{"compound": "c-silicon", "system": "N–S complex (N_i–S_Si), charge 0, spin 1/2, about Cs symmetry, nucleus: Si with 4 Si at 2.35 to 2.36 Å, 3.87 Å from the atom with the most spin", "method": "PBEsol on HSE06 geometries", "remark": "the cell is far too small for this state", "net spin on the atom (in its Voronoi cell) [electrons]": 0.009}
{"compound": "monoclinic hafnia", "space_group": "P2_1/c, no. 14", "system": "W–Sc complex (WHf–ScHf), charge -1, spin 1, about C1 symmetry, nucleus: W with 7 O at 1.99 to 2.21 Å, part of the defect and with the most spin", "method": "DD-PBE0 on HSE06 geometries", "net spin on the atom (in its Voronoi cell) [electrons]": 1.500}
{"compound": "A-lanthana", "system": "Sc dopant on a La site (ScLa), charge +1, spin 1/2, about Cs symmetry, nucleus: La with 7 O at 2.30 to 2.74 Å, 2.74 Å from the atom with the most spin", "method": "PBEsol on HSE06 geometries", "net spin on the atom (in its Voronoi cell) [electrons]": 0.007}
{"compound": "4H-silicon carbide", "system": "Ti–S complex (TiSi–SC), 4H polytype, charge +1, spin 1/2, on the quasi-cubic site of C and the quasi-cubic site of Si, about Cs symmetry, nucleus: Si with 3 C at 1.84 to 1.85 Å and 1 S at 2.17 Å, 3.78 Å from the atom with the most spin, mean of 2 alike", "method": "hybrid DFT (HSE06)", "remark": "not fully relaxed", "net spin on the atom (in its Voronoi cell) [electrons]": 0.011, "net s spin on the atom (in its PAW sphere) [electrons]": 0.002, "net p spin on the atom (in its PAW sphere) [electrons]": 0.004, "net d spin on the atom (in its PAW sphere) [electrons]": 0.001}
{"compound": "beta-silicon nitride", "system": "vanadium dopant on a Si site, charge 0, spin 1/2, about Cs symmetry, nucleus: V with 4 N at 1.84 to 1.87 Å, part of the defect and with the most spin", "method": "r²SCAN on HSE06 geometries", "net spin on the atom (in its Voronoi cell) [electrons]": 0.963}
{"compound": "rutile SnO2", "space_group": "P42/mnm", "system": "Sc on Sn's site, charge +1, spin 1, about C2v symmetry, nucleus: Sn with 6 O at 2.01 to 2.18 Å, 2.18 Å from the atom with the most spin, mean of 2 alike", "method": "DD-PBE0 on HSE06 geometries", "net spin on the atom (in its Voronoi cell) [electrons]": -0.006}
{"compound": "β-gallium(III) oxide", "system": "Sn–Fe complex (SnGa–FeGa), charge +1, spin 5/2, on the Ga site with 6 O at a mean 2.00 Å and the Ga site with 6 O at a mean 2.00 Å, about C1 symmetry, nucleus: Fe with 6 O at 1.93 to 2.18 Å, part of the defect and with the most spin", "method": "hybrid DFT (HSE06)", "net spin on the atom (in its Voronoi cell) [electrons]": 4.303, "net s spin on the atom (in its PAW sphere) [electrons]": 0.013, "net p spin on the atom (in its PAW sphere) [electrons]": 0.024, "net d spin on the atom (in its PAW sphere) [electrons]": 4.226}
{"compound": "monoclinic ZrO2", "space_group": "P21/c", "system": "F on O's site next to N on O's site, charge -1, spin 1/2, on the O site with 4 Zr at a mean 2.21 Å and the O site with 3 Zr at a mean 2.09 Å, about C1 symmetry, nucleus: Zr with 7 O at 2.06 to 2.30 Å, 5.7 Å from the atom with the most spin", "method": "hybrid DFT (HSE06)", "net spin on the atom (in its Voronoi cell) [electrons]": 0.010, "net s spin on the atom (in its PAW sphere) [electrons]": 0.002, "net d spin on the atom (in its PAW sphere) [electrons]": 0.007}
{"compound": "ordered Hf0.5Zr0.5O2", "space_group": "Pc, no. 7", "system": "Sc–Al complex (ScHf–AlZr), polar orthorhombic phase, Hf and Zr in alternate (001) planes, charge -1, spin 1/2, about C1 symmetry, nucleus: Hf with 7 O at 2.02 to 2.28 Å, 3.22 Å from the atom with the most spin", "method": "hybrid DFT (HSE06)", "remark": "this charge is never the stable one", "net spin on the atom (in its Voronoi cell) [electrons]": -0.003, "net d spin on the atom (in its PAW sphere) [electrons]": -0.002}
{"compound": "zinc-blende Si0.5Ge0.5", "system": "Sb–P complex (SbSi–PGe), an ordered alloy, charge +1, spin 1/2, about C3v symmetry, nucleus: Si with 4 Ge at 2.38 to 2.40 Å, 6.44 Å from the atom with the most spin, mean of 3 alike", "method": "r²SCAN on HSE06 geometries", "net spin on the atom (in its Voronoi cell) [electrons]": 0.019}
{"compound": "zinc-blende gallium arsenide", "space_group": "F-43m, no. 216", "system": "vacancy–Ga complex (VAs–GaAs), charge +2, spin 1/2, about Cs symmetry, nucleus: Ga with 4 As at 2.45 to 2.47 Å, 6.15 Å from the atom with the most spin, mean of 2 alike", "method": "PBEsol on HSE06 geometries", "remark": "probably depends on the cell's size", "net spin on the atom (in its Voronoi cell) [electrons]": 0.018}
{"compound": "hafnon (hafnium silicate)", "system": "Si–B complex (SiHf–BSi), charge 0, spin 1/2, about C1 symmetry, nucleus: Si with 4 O at 1.59 to 1.66 Å, 3.13 Å from the atom with the most spin", "method": "r²SCAN on HSE06 geometries", "remark": "a lower, rearranged state exists", "net spin on the atom (in its Voronoi cell) [electrons]": 0.005}